BEEF-vdW gives V6MnCo intermetallic in Cmmm, No. 65 (pressure: 10 GPa) an average DOS within approximately ±0.4 eV of the Fermi level of 0.859 states/eV per atom. HSE12s predicts that SbAs in Imm2, No. 44 (remark: doubtful) has an average DOS within approximately ±0.4 eV of the Fermi level of 0.085 states/eV per atom. r²SCAN gives Cr13CoIr2 intermetallic in P4/mmm, No. 123 (at the lattice parameters of Fe13CoIr2) (remark: doubtful) an average DOS within approximately ±0.4 eV of the Fermi level of 0.556 states/eV per atom, a spin polarization near E_F of 71.54 %, a Voigt–Reuss–Hill shear modulus of 133.8 GPa, a VRH Young's modulus of 326.0 GPa, an elastic stiffness constant C11 of 341.5 GPa and an elastic stiffness constant C12 of 124.4 GPa. MS-B86bl predicts that the magnesium chromium nickel oxide Mg5CrNi2O8 in P4/mmm, No. 123 has an average DOS within approximately ±0.4 eV of the Fermi level of 0.157 states/eV per atom, a spin polarization near E_F of -53.72 % and a maximum local spin moment of 3.417 μ_B. PBEsol predicts that the iron aluminum germanide Fe9Al2Ge in P-3m1, No. 164 has an average DOS within approximately ±0.4 eV of the Fermi level of 0.697 states/eV per atom, a spin polarization near E_F of -32.55 % and a maximum local spin moment of 2.300 μ_B. LDA predicts that Pb2CdSnTe4 in I4/mmm (remark: doubtful) has an average DOS within approximately ±0.4 eV of the Fermi level of 0.202 states/eV per atom. r²SCAN gives Ni4AgSe8 in F-43m (+2.4% uniaxial strain along [111], other dimensions held) an average DOS within approximately ±0.4 eV of the Fermi level of 0.562 states/eV per atom, a strain energy E_s of 3.452 meV/atom and a stress along the uniaxial loading direction (positive for tension) of 2.278 GPa. PBEsol gives the zirconium vanadium tungsten nitride ZrV2WN2 in P2_1/m, No. 11 an average DOS within approximately ±0.4 eV of the Fermi level of 0.493 states/eV per atom and an energy difference ΔE with respect to the P4mm ordered configuration of -88.25 meV/atom.